1. Cu₂ZrS₃, two-dimensional (2D) nanosheet: HSE12 electron affinity 4.27 eV
2. ZrAuCu, (100)-cut slab, ~8 Å thick, outermost Au replaced by Ag: DFT-PBEsol density of states within about 0.2 eV of the Fermi level 0.700 states/eV per atom
3. pyrite-type PdN₂: PBEsol+DMFT largest lasting moment of a d shell in the paramagnet 0.000 μB, largest instantaneous moment of a d shell 0.927 μB
4. BaCrS2 (P4/nmm): DFT-r2SCAN largest spin moment on one atom 3.383 μB
5. Hf₅NbFe₄ (P4/mmm), (110) surface, 6.6 Å slab: DFT-r2SCAN surface energy 2.11 J/m2
6. TiPd₂In (P6₃/mmc): DFT-PBEsol (remark: without LO-TO splitting) highest zone-center phonon 225 cm-1
7. SrMg₂Ag₉ (C2/m), cadmium-for-silver substitution (site 1 of 3), substitution level 1/27: DFT-HSE06 (remark: doubtful: it includes the strain energy of another functional's geometry) substitution energy -0.11 eV
8. Zr₈C₄O (P4̄m2), boron-for-carbon substitution (site 3 of 3), substitution level 1/8: DFT-r2SCAN lattice constant a 4.648 Å, lattice constant c 9.613 Å, mean distance from the doped site to its 6 nearest neighbours 2.344 Å, change in volume per atom 0.836 %
9. HgZn₂S₂Se (R3m), (112̄0) surface, 5.9 Å slab: DFT-HSE06 ionization potential 6.40 eV
10. Ag₂Cu₇ (Immm): DFT-PBEsol formation energy 0.05 eV/atom
11. Ag₂CuSiS₄ (I4̄), aluminum-for-silicon substitution, substitution level 1/4: BEEF-vdW density of states within about 0.4 eV of the Fermi level 0.635 states/eV per atom
12. NbRu2Al (Fm-3m), Fe substituting for Ru, 1 in 16: MACE-MPA-0 (machine-learned potential) substitution energy 0.73 eV
13. YSc2N3 (Pmmn), (100) surface, 9.7 Å film: HISS electron affinity 1.73 eV
14. CdP₂ (Pna2₁), manganese-for-phosphorus substitution (site 2 of 2), substitution level 1/16: r²SCAN+rVV10 substitution energy 2.08 eV
15. CsRbH2Cl4 (I422): r²SCAN+SOC electron effective mass 0.44 m_e
16. MgScHfFe (P4mm): DFT-PBEsol density of states within about 0.4 eV of the Fermi level 0.833 states/eV per atom